Calculated properties

[r2SCAN+rVV10] Hg22 Mg8 Na1 Ru1 Se32 (Cmm2, No. 35): cell volume per atom = 28.0 Å^3/atom